Calculated properties

AgAuSb4 in P2/m by r²SCAN+rVV10 => ⟨V_Bader⟩(Ag) 20.9 Å³, ⟨V_Bader⟩(Au) 24.0 Å³, ⟨V_Bader⟩(Sb) 25.9 Å³
TiRu4Si3 in Pmmm by r2SCAN => ⟨V_Bader⟩(Ti) 8.4 Å³, ⟨V_Bader⟩(Ru) 15.8 Å³, ⟨V_Bader⟩(Si) 10.3 Å³
ScTi2Co9 in R-3m by r2SCAN => ⟨V_Bader⟩(Sc) 10.6 Å³, ⟨V_Bader⟩(Ti) 10.5 Å³, ⟨V_Bader⟩(Co) 13.3 Å³
Ti3TaNi2 in P4/mmm by r2SCAN => ⟨V_Bader⟩(Ti) 10.7 Å³, ⟨V_Bader⟩(Ta) 22.9 Å³, ⟨V_Bader⟩(Ni) 16.9 Å³
KLaIn2Br6 in R3 by r²SCAN+rVV10 => ⟨V_Bader⟩(K) 21.6 Å³, ⟨V_Bader⟩(La) 22.2 Å³, ⟨V_Bader⟩(In) 34.4 Å³, ⟨V_Bader⟩(Br) 42.4 Å³
Ti3CuC in Pm-3m by r2SCAN => ⟨V_Bader⟩(Ti) 10.9 Å³, ⟨V_Bader⟩(Cu) 23.6 Å³, ⟨V_Bader⟩(C) 13.6 Å³
Fe3(PO4)2(OH)3 in Pbcn by r²SCAN+U => ⟨V_Bader⟩(Fe) 7.8 Å³, ⟨V_Bader⟩(H) 1.8 Å³, ⟨V_Bader⟩(P) 2.8 Å³, ⟨V_Bader⟩(O) 13.9 Å³
K2IrAgH6 in P-3m1 by r2SCAN => ⟨V_Bader⟩(K) 22.6 Å³, ⟨V_Bader⟩(Ir) 18.7 Å³, ⟨V_Bader⟩(Ag) 26.9 Å³, ⟨V_Bader⟩(H) 9.9 Å³
LiAc2BiS5 in Cmc21 by r2SCAN => ⟨V_Bader⟩(Li) 3.5 Å³, ⟨V_Bader⟩(Bi) 21.9 Å³, ⟨V_Bader⟩(Ac) 24.1 Å³, ⟨V_Bader⟩(S) 29.3 Å³
La12Cu10O31 in C2 by r2SCAN => ⟨V_Bader⟩(La) 18.5 Å³, ⟨V_Bader⟩(Cu) 11.3 Å³, ⟨V_Bader⟩(O) 13.6 Å³
NbS2 (niobium disulfide) in P1 by r²SCAN+rVV10 => ⟨V_Bader⟩(Nb) 12.3 Å³, ⟨V_Bader⟩(S) 23.6 Å³
Rh2PtZn in I-4m2 by r2SCAN => ⟨V_Bader⟩(Rh) 14.5 Å³, ⟨V_Bader⟩(Pt) 16.9 Å³, ⟨V_Bader⟩(Zn) 10.1 Å³